First-principles data

When Ni(Co) in monoclinic Zr3Co4Ge4 (C2/m) (1 in 12) is calculated with LDA, the density of electronic states g(E) within roughly 0.4 eV on either side of the Fermi level is 0.743 states/eV per atom.
When the (110) surface of tetragonal Fe4Pt5Ni (P4/mmm) (7.6 Å film) is calculated with HISS (remark: doubtful: the cells may be in different spin or electronic states, so their differences needn't come from the stated change), the magnetization M is 1.64 μB per atom.
We ran LDA on neutral O(i) in hexagonal Nb4NiInC2 (P-6m2) (32-atom cell, from the pure elements) (remark: doubtful: it includes the strain energy of another functional's geometry) and found that its E_form is -2.09 eV.
When Ti(Si) (4-fold site) in hexagonal Pt2Si3 (P63/mmc) (1 in 18) is calculated with LDA (remark: doubtful: it includes the strain energy of another functional's geometry), the substitution energy E_sub is -0.44 eV.
We ran WC on the (11-20) surface of hexagonal ScInAl (P-6m2) (11.6 Å film) (remark: doubtful: it includes the strain energy of another functional's geometry) and found that its E_surf is 1.01 J/m^2.
We ran PBEsol+U on a slab cut parallel to the (110) plane of LaYRhCu (about 10 Å thick, with Sc for the outermost La) and found that its work function is 3.21 eV.
We ran HLE17 on the (100) surface of tetragonal Cs3H2F (I4/mmm) (8.7 Å film) and found that its E_vac − E_CBM is 1.02 eV.
We ran PBEsol+D3(BJ) on a neutral As interstitial in Ba3Ca3As2P4 (P-62m) (36-atom cell, from the pure elements) (remark: doubtful: it includes the strain energy of another functional's geometry) and found that its E_form is 0.46 eV.